DFT results

PBEsol ΔSCF on r2SCAN+rVV10 geometries gives a surface Ru atom (bonded to 9 Ru, and to O of the adsorbate; 0.1 Å above the adsorbate-free surface's top heavy atom; one of 2 alike) beside intact adsorbed 2,2,6,6-tetramethyl-3,5-heptanedione (enol) on Ru(0001) (clean surface) (0.63 nm⁻² coverage) (remark: its lab check passed, but had no case like this) a BE(Ru 3d5/2) relative to the Fermi edge with single-line experimental calibration of 279.75 eV and a ΔE_B(Ru 3d5/2) relative to the substrate line of -0.24 eV.
PBEsol ΔSCF on r2SCAN+rVV10 geometries gives a Ru atom (bonded to 7 C) of intact adsorbed tricarbonyl(1,3-cyclohexadiene)ruthenium on hydroxyl-covered monoclinic ZrO2(-111) with a bridging OH density of 4.5 × 10¹⁴ cm⁻² (0.75 nm⁻² coverage) (remark: its lab check passed, but had no case like this; its calibration, in a metal, may not carry over; less sure for a transition metal in a compound) a BE(Ru 3d5/2) relative to E_vac of the surface prior to adsorption (single-line experimental calibration) of 286.73 eV.